First-principles data

non-crystalline Al$_{2}$O$_{3}$ with an areal fluorine density of 7.2 atoms nm⁻², bis(ethylcyclopentadienyl)ruthenium adsorbed on a full inhibitor layer of (dimethylamino)trimethylsilane (bound by SiMe3(NMe2) → SiMe3(NMe2)*; 0.9 per nm²), 1.11 nm² surface unit cell
functional: r2SCAN+rVV10
remark: crowded by its periodic images; one patch of a glass that a learned potential made; the slab has a lower form
shortest distance from the molecule's H to the surface's F: 2.26 Å
height of the precursor's Ru above the undisturbed layer's top heavy atom: -1.1 Å
net Bader charge of the adsorbed molecule: 0.03 e

amorphous Si$_{3}$N$_{4}$ surface with 4.3 F atoms and 4.3 NH groups per nm², bis(ethylcyclopentadienyl)ruthenium adsorbed, 1.16 nm² surface unit cell
functional: r2SCAN+rVV10
remark: crowded by its periodic images; one patch of a glass that a learned potential made; the slab has a lower form
shortest distance from the molecule's H to the surface's F: 2.35 Å
net Bader charge of the adsorbed molecule: 0.03 e